DFT results

1. peroxide defect formed by hole self-trapping (charge state +2) in low-density a-InGaZnO₄ (4.75 g/cm³), on atoms within a few Å of an O site at the VBM, initially bonded to Zn (1.92 Å), Zn (1.94 Å) and In (2.12 Å): hybrid DFT (HSE06) (remark: a learned potential made the glass; not checked against measurements, and a related check on crystals missed; one site in one model; includes a lasting rearrangement of the glass) trap depth Ec − Et (2+/0) 1.79 eV, trap level Et − Ev (2+/0) 0.78 eV